First-principles data

DFT (PBEsol) gives a freestanding sheet of NaBiCl$_4$ (sodium bismuth chloride) (remark: doubtful) a cell length b of 7.195 Å.
DFT (PBEsol) gives the (100) surface of NbCo2SbS2 in Pmn21 (3.6 Å film) a VBM depth below vacuum of 4.8 eV.
optB86b-vdW gives the (001) surface plane of delta′-Ti$_2$N (slab thickness = 6.6 Å) (remark: doubtful: it includes the strain energy of another functional's geometry) a surface energy σ of 2.2 J/m².
DFT (PBEsol) predicts that the (11-20) surface of Co3Ge2 in P-6m2 (3.9 Å film) has a mean nearest-neighbour distance of 2.365 Å, a vertical distance between the film's topmost and bottommost nuclei of 2.319 Å and a shortest interatomic distance of 2.348 Å.
WC predicts that the (10$\bar{1}$0) surface plane of ZrTa$_2$C$_3$ (zirconium tantalum carbide) in P$\bar{3}$m1 (slab thickness = 8.4 Å) (remark: doubtful: it includes the strain energy of another functional's geometry) has a surface energy σ of 3.9 J/m².
r²SCAN+D3(BJ) gives the neutral Mo vacancy in MoNbSe$_3$Te in P3m1 (pure-element reservoirs, 24-atom supercell) an E$_{form}$ of 5.3 eV.
PBE+D3(BJ) predicts that the (0001) surface plane of hexagonal Na$_3$Sb in P6$_3$/mmc (slab thickness = 14.3 Å) has an electron affinity (EA) of 2.3 eV. Measurements on Na3Sb (P63/mmc) find an electron affinity of 2.1 eV.
DFT (PBEsol) predicts that a freestanding sheet of Al$_8$Te$_4$SeS$_3$ (remark: doubtful) has a VBM depth below vacuum of 4.9 eV.
optB86b-vdW gives a sheet of NbOI2 in C2 (1 layer) (remark: doubtful: it includes the strain energy of another functional's geometry) a ΔE$_f$ of -1.6 eV/atom.
DFT (PBE) predicts that SnGeSi$_6$O$_{16}$ in Immm has an average electron effective mass of 0.38 m0.
DFT (PBEsol) predicts that P substituting for N in rock-salt HfN in Fm-3m (1 in 16) has a D(E) averaged from about 0.4 eV below to about 0.4 eV above E$_F$ of 0.290 states/eV per atom.
r²SCAN+rVV10 gives a (0001)-oriented film of Ag-In compound Ag$_2$In$_3$ (t ≈ 12 Å, outermost In atoms replaced with Sb) a theoretical bandgap energy of 0.0 eV.
DFT (PBE) gives HfSiO4 in I41/amd a theoretical max. energy gap near E$_F$ of 5.320 eV and a theoretical energy gap between occupied and unoccupied states of 5.320 eV. Experiment gives HfSiO4 (amorphous) a band gap of 6.0 eV.
DFT (PBE) predicts that a (110)-oriented film of WSi$_2$ (tungsten silicide) (t ≈ 9 Å, outermost W atoms replaced with Ta) has a D(E) averaged from about 0.2 eV below to about 0.2 eV above E$_F$ of 0.659 states/eV per atom.
DFT (PBE) predicts that the (010) surface plane of Si$_2$GeN$_4$ in P2$_1$/m (slab thickness = 5.9 Å) has an electron affinity (EA) of 4.4 eV.
DFT (PBE) predicts that the (100) surface plane of ZrVSi$_2$ (zirconium vanadium silicide) in Pmn2$_1$ (slab thickness = 5.5 Å) (remark: doubtful: it includes the strain energy of another functional's geometry) has a surface energy σ of 1.8 J/m².